LiAg2SbS4 in I-4, neutral Ag vacancy (site 2 of 2), 32-atom cell, from the pure elements | r2SCAN meta-GGA | defect formation energy: 1.46 eV
Y3SeS2 in P-3m1, #164, neutral vacancy on the selenium sublattice, 24-atom cell, μi = μi(pure element) | MACE-MPA-0 (machine-learned potential) | defect formation energy: 3.63 eV
La2PoH4 in R-3m, #166, neutral interstitial copper atom, 49-atom cell, μi = μi(pure element) | optB88-vdW (remark: doubtful: it includes the strain energy of another functional's geometry) | defect formation energy: 1.55 eV
Cs2TaOCl5 in I4mm, #107, neutral interstitial copper atom, 36-atom cell, μi = μi(pure element) | r2SCAN meta-GGA | defect formation energy: 1.88 eV